[DD-RSH-CAM] monoclinic C1 F3 I3 Si1 (C2/m), external pressure of 3 GPa: calculated energy band gap = 4.81 eV